crystal; system; theory; remark; result
InGaZnO₄ in the amorphous phase; "In atom (bonded to 6 O; 3.41 Å from the defect) at interstitial H (charge -1; as a hydroxyl; nearest metals Zn at 2.6 Å, Zn at 2.7 Å, In at 2.7 Å, Ga at 3.1 Å and Ga at 3.3 Å)"; r2SCAN; "not checked against measurements; a learned potential made the glass; metals trap two of the electrons, and in HSE06 such forms are almost never as stable as charge +1; includes a lasting rearrangement of the glass; without the cell's charged background, about 0.2 eV higher per unit of positive charge; with the core hole its sign may differ"; "initial-state In 1s core-level binding energy shift relative to the In average in the defect-free film -0.27 eV; initial-state contribution to the In 1s binding energy shift, referenced to the same atom with no defect present -0.12 eV"
iPrOH adsorbed on TiN(111), with a full layer of NH in the places of the next N; molecularly adsorbed at 1.08 per nm²; r2SCAN+rVV10; "not checked against measurements; an idealized termination"; electronic adsorption energy ΔE_ads, exothermic negative -0.53 eV
CH₃C(O)NCH₂* → CH₃C(O)NCH* + H* on Ru(10-15); -; harmonic transition-state theory on optB88-vdW//rev-vdW-DF2; the same calculation in rev-vdW-DF2 missed its lab check on barriers; "log10 k_f(200 °C) in s⁻¹ 7.6; log10 k_f(300 °C) in s⁻¹ 8.5; log10 k_f(400 °C) in s⁻¹ 9.1; log10 of the reverse rate coefficient in s⁻¹ per surface site at 300 °C, for unit coverages of the reacting species 8.0; common logarithm of the reaction probability per molecule striking the surface from the gas at 300 °C 0.0"
first transition state in the aqueous cleavage of the Si-N bond of Si(OH)-NH at a corner of the cage Si4(NH)6, whose other corners bear H (a cluster model of silicon nitride) by OH⁻; "3 further explicit waters, etchant at 1 mol/L, associative path; at this point: Si-O forms and H transfer"; ωB97M-V/SMD//B3LYP-D4; -; "Si–N(leaving group) Wiberg bond index 0.70; charge of the central Si in Knizia's intrinsic atomic orbital scheme 1.74 e; IAO-derived partial atomic charge on the N being displaced -1.17 e; Wiberg bond order (WBO) of the forming silicon–oxygen bond 0.20"
amorphous HfO2; reaction Hf-O + HBr → Hf-Br + H-O of one molecule with one Hf-O bond, at one 2.12 Å bond picked as typical, with the attacked Hf bonded to 6 O, and the leaving O to 4 Hf at angles of 89°, 102° and 137° to the bond; PBE0-D3(BJ) on r2SCAN+rVV10 geometries; "a learned potential made the glass; the molecule falls apart with no barrier"; computed zone-centre energy gap of the cell at the product geometry 5.55 eV
an isolated pair of neutral Rb and Sn atoms; lowest electronic state found, head-on collision, by centre-of-mass energy; scalar-relativistic Hartree-Fock; not checked against measurements; "minimum interatomic separation R_min in a collision at 1000 eV 0.689 Å; minimum interatomic separation R_min in a collision at 3000 eV 0.4829 Å"
pristine anatase TiO₂(101); "N atom (in C6H18HfN3; bonded to 2 C and Hf, and to Ti of the surface; one of 2 alike) of the adsorbed product of the step Hf(NMe2)4 → Hf(NMe2)3* + NMe2*, surface concentration Γ = 0.86 nm⁻²"; r2SCAN+rVV10; the product may have lower forms; "bond length d(N-C) 1.46 Å; bond length d(N-Hf) 2.25 Å; N–Ti bond length to the surface 2.13 Å; vertical distance above the highest heavy atom of the adsorbate-free surface 1.4 Å"
amorphous mixed oxide of indium, gallium and zinc in the atomic proportions 1:3:6; "In atom (bonded to 6 O; to 5 O without the defect; 3.91 Å from the defect) at interstitial H (charge -1; as a hydroxyl; nearest metals Zn at 2.4 Å, Ga at 2.4 Å, Zn at 2.6 Å, Ga at 2.9 Å and Zn at 3.2 Å)"; HSE06 on r2SCAN geometries; "such values missed their lab check, which had only other elements; a learned potential made the glass; it may ionize in a larger cell; metals trap two of the electrons, and in HSE06 such forms are almost never as stable as charge +1"; ¹¹⁵In quadrupolar coupling constant C_Q -387 MHz